Calculated properties

ordered Si₀.₁Ge₀.₉ (I4̄m2, #119); mBEEF; calculated minimum vertical band gap: 0.720 eV
Al₄GaP₄Sb (R3m, #160); HSE06; calculated minimum vertical band gap: 0.954 eV